First-principles data

DFT (r2SCAN) gives CuMgGe (#62) a −ΔE_rxn for O₂ uptake of 10.84 eV per molecule and an O₂ uptake by weight in the first reaction step of 3.3 %.

DFT (r2SCAN) predicts that Cu3AsS4 (Pmn21) (remark: the crystal is unstable) has a −ΔE_rxn for O₂ uptake of 3.51 eV per molecule.

r²SCAN+rVV10 gives BaNaAs (#129) (remark: the crystal is unstable) a −ΔE_rxn for O₂ uptake of 7.43 eV per molecule.

r²SCAN+rVV10 gives Pb₄AuRb₃ (#59) (species: O2) a −ΔE_rxn for O₂ uptake of 5.63 eV per molecule and an O₂ uptake by weight in the first reaction step of 3.7 %.

DFT (r2SCAN) gives δ-Al₃Ni₂ (#164) (species: O2) a −ΔE_rxn for O₂ uptake of 10.43 eV per molecule and an O₂ uptake by weight in the first reaction step of 4.0 %.

DFT (r2SCAN) gives CoMgGe (#62) a −ΔE_rxn for O₂ uptake of 11.04 eV per molecule and an O₂ uptake by weight in the first reaction step of 10.3 %.

DFT (r2SCAN) gives CdCN₂ (#166) (species: O2, start: crystal) a −ΔE_rxn for O₂ uptake of 4.97 eV per molecule and an O₂ uptake by weight in the first reaction step of 31.5 %.

r²SCAN+rVV10 gives CsMo3Te6 (P-1) (species: O2) a −ΔE_rxn for O₂ uptake of 5.91 eV per molecule and an O₂ uptake by weight in the first reaction step of 2.0 %.

r²SCAN+rVV10 predicts that HgPtSe3 (P-31c) (remark: the crystal is unstable) has a −ΔE_rxn for O₂ uptake of 2.61 eV per molecule.

DFT (r2SCAN) gives KBiP2S6 (P21) a −ΔE_rxn for O₂ uptake of 5.78 eV per molecule and an O₂ uptake by weight in the first reaction step of 3.2 %.

r²SCAN+rVV10 predicts that MnP-type NiSi (#62) (species: O2) has a −ΔE_rxn for O₂ uptake of 8.84 eV per molecule and an O₂ uptake by weight in the first reaction step of 18.4 %.

r²SCAN+rVV10 gives PbPoS3 (Pnma) a −ΔE_rxn for O₂ uptake of 4.09 eV per molecule and an O₂ uptake by weight in the first reaction step of 12.5 %.

DFT (r2SCAN) gives NiEr₂Sb₂ (#129) (remark: the crystal is unstable) a −ΔE_rxn for O₂ uptake of 10.37 eV per molecule.

r²SCAN+rVV10 predicts that Cd₃Cs₂Te₄ (#72) has a −ΔE_rxn for O₂ uptake of 3.63 eV per molecule and an O₂ uptake by weight in the first reaction step of 17.2 %.

DFT (r2SCAN) gives CdAcRbTe₃ (#63) (remark: the crystal is unstable) a −ΔE_rxn for O₂ uptake of 6.64 eV per molecule.

DFT (r2SCAN) gives AuPS₄ (#15) a −ΔE_rxn for O₂ uptake of 5.08 eV per molecule and an O₂ uptake by weight in the first reaction step of 11.2 %.

r²SCAN+rVV10 gives SnPbS₃ (#12) (remark: the crystal is unstable) a −ΔE_rxn for O₂ uptake of 4.40 eV per molecule.

r²SCAN+rVV10 predicts that RaNaAs (#189) has a −ΔE_rxn for O₂ uptake of 7.05 eV per molecule and an O₂ uptake by weight in the first reaction step of 1.2 %.

DFT (r2SCAN) predicts that Zn₂SrP₂ (#164) has a −ΔE_rxn for O₂ uptake of 7.83 eV per molecule and an O₂ uptake by weight in the first reaction step of 15.2 %.

r²SCAN+rVV10 predicts that RhPS (#29) has a −ΔE_rxn for O₂ uptake of 4.93 eV per molecule and an O₂ uptake by weight in the first reaction step of 20.1 %.

r²SCAN+rVV10 predicts that TlTe (I4/mcm) has a −ΔE_rxn for O₂ uptake of 3.43 eV per molecule and an O₂ uptake by weight in the first reaction step of 12.0 %.

DFT (r2SCAN) predicts that CdGeN2 (Pna21) has a −ΔE_rxn for O₂ uptake of 5.26 eV per molecule and an O₂ uptake by weight in the first reaction step of 15.0 %.

DFT (r2SCAN) gives SnSm₂S₅ (#55) a −ΔE_rxn for O₂ uptake of 5.43 eV per molecule and an O₂ uptake by weight in the first reaction step of 1.6 %.

r²SCAN+rVV10 predicts that Bi2CdSe4 (C2/m) (remark: the crystal is unstable) has a −ΔE_rxn for O₂ uptake of 3.42 eV per molecule.